Simulation summary

compound & theory & remark & result \\
\hline
FeCo2Si on 6H-SiC(0001) & r2SCAN with HSE06 band edges & this method failed its lab check & n-type SBH 0.80 eV; p-type SBH 2.11 eV \\
germanium(110)/Hf$_3$Rh$_5$ interface & r2SCAN with HSE06 band edges & this method failed its lab check & n-type SBH 0.47 eV; p-type SBH 0.18 eV \\
F-43m CdTe(110) on I-42d AgInTe2(110) & HSE06 & not checked against measurements & E$_v$(CdTe) - E$_v$(AgInTe$_2$) -0.27 eV; E$_c$(CdTe) - E$_c$(AgInTe$_2$) 0.22 eV \\
cubic lanthanum tristannide (111)/trigonal tellurium(10$\bar{1}$0) stack & r2SCAN+rVV10 with HSE06 band edges & this method failed a lab check: a barrier's change between two metals on one substrate & n-type SBH 0.27 eV; p-type SBH 0.14 eV \\